r2SCAN+rVV10 with HSE06 band edges gives the orthorhombic Y3Ge5(011)/tetragonal AlGaAs2(001) [zincblende (100)] interface (remark: this method failed a lab check: a barrier's change between two metals on one substrate) a barrier height Φ_Bn of 1.27 eV and a barrier height Φ_Bp of 0.48 eV.
As measured, Cu on CdTe has a Schottky barrier for electrons of 0.82 eV (300 K, n-type, highest reported value) and a Schottky barrier for holes of 0.65 eV (p-type, Br2-methanol-etched surface). r2SCAN with HSE06 band edges gives the interface between Cu and CdTe(110) (remark: this method failed a lab check: a barrier's change between two contacts on one III–V crystal; this method failed a lab check: a barrier's change between two nitrides or other such compounds on Si or Ge) a barrier height Φ_Bn of 0.14 eV and a barrier height Φ_Bp of 1.10 eV.
r2SCAN+rVV10 with HSE06 band edges predicts that the hexagonal Zr(10-11)/tetragonal InGaSb2(100) [zincblende (110)] interface (remark: this method failed a lab check: a barrier's change between two metals on one substrate) has a barrier height Φ_Bn of -0.09 eV and a barrier height Φ_Bp of 0.21 eV.
r2SCAN+rVV10 with HSE06 band edges gives the orthorhombic Cu2GeTe3(101)/cubic Ge(111) interface (remark: this method failed a lab check: a barrier's change between two metals on one substrate) a barrier height Φ_Bn of 0.77 eV and a barrier height Φ_Bp of -0.10 eV.
r2SCAN+rVV10 with HSE06 band edges predicts that the rock-salt HoS(100)/tetragonal Ca3BN3(110) interface (remark: this method failed a lab check: a barrier's change between two metals on one substrate; 4f levels left out) has a barrier height Φ_Bn of -0.12 eV and a barrier height Φ_Bp of 1.42 eV.
r2SCAN with HSE06 band edges predicts that the interface between VNi2Ga and GaN(0001) (remark: this method failed its lab check) has a barrier height Φ_Bn of 1.31 eV and a barrier height Φ_Bp of 1.84 eV.
r2SCAN with HSE06 band edges gives the interface between ScB2 and GaAs(001) (remark: this method failed its lab check) a barrier height Φ_Bn of 0.37 eV and a barrier height Φ_Bp of 0.86 eV.
r2SCAN+rVV10 with HSE06 band edges gives the hexagonal TaSi2(10-10)/orthorhombic KAs(001) interface (remark: this method failed a lab check: a barrier's change between two metals on one substrate) a barrier height Φ_Bn of 0.31 eV and a barrier height Φ_Bp of 1.04 eV.
r2SCAN+rVV10 with HSE06 band edges gives the tetragonal Fe2B(101)/olivine-type Ca2GeO4(100) interface (remark: this method failed a lab check: a barrier's change between two metals on one substrate) a barrier height Φ_Bn of 1.69 eV and a barrier height Φ_Bp of 3.77 eV.
r2SCAN+rVV10 with HSE06 band edges predicts that the orthorhombic HfSi2(021)/triclinic In4Sn3O12(001) interface (remark: this method failed a lab check: a barrier's change between two metals on one substrate) has a barrier height Φ_Bn of -0.40 eV and a barrier height Φ_Bp of 3.18 eV.
r2SCAN+rVV10 with HSE06 band edges gives Na(110)/Zr-terminated SrZrO3(010) a barrier height Φ_Bn of 0.52 eV.
DFT-HSE06 gives oxygen interstitial at the NiSi(212)/Si(001) interface (1.69×10¹⁴ per cm²) (remark: another sort of site lies lower; an idealized interface; the same calculation in r2SCAN failed its lab check) a Schottky barrier height for electrons of 0.70 eV and a Schottky barrier height to p-type material, φ_Bp of 0.45 eV.
r2SCAN+rVV10 with HSE06 band edges predicts that MoSi2N4 monolayer contacted by TiN(110) (remark: this method failed a lab check: a barrier's change between two contacts, against spectra) has a barrier height Φ_Bn of -0.048 eV and a barrier height Φ_Bp of 2.425 eV.
DFT-r2SCAN gives fluorine interstitial at the ScSi(010)/Si(001) interface (1.69×10¹⁴ per cm²) (remark: the Fermi level reaches a band edge; an idealized interface; this method failed its lab check) a Schottky barrier height for electrons of -0.03 eV and a Schottky barrier height to p-type material, φ_Bp of 0.81 eV.
r2SCAN+rVV10 with HSE06 band edges predicts that the rhombohedral Bi3Se4(0001)/rhombohedral MoS2(0001) interface (remark: this method failed a lab check: a barrier's change between two metals on one substrate) has a barrier height Φ_Bn of 0.38 eV and a barrier height Φ_Bp of 1.03 eV.
r2SCAN+rVV10 with HSE06 band edges gives the Heusler Co2FeGa(100)/monoclinic Al2O3(100) interface (remark: this method failed a lab check: a barrier's change between two metals on one substrate) a barrier height Φ_Bn of 1.82 eV and a barrier height Φ_Bp of 4.82 eV.